DFT results

Task: estimate the PBEsol on HSE06 geometries result for the Hᵢ defect in diamond cubic silicon in Fd3̄m (charge 0, spin 1/2, about D3d symmetry, nucleus: Si with 4 Si at 2.35 to 2.36 Å, 4.46 Å from the atom with the most spin, mean of 6 alike) (remark: this charge is never the stable one; probably depends on the cell's size; the isotropic part lacks core polarization).
Answer: isotropic ²⁹Si hyperfine parameter A_iso -11.4 MHz and silicon-29 dipolar hyperfine coupling constant (A∥ − A_iso)/2 -0.23 MHz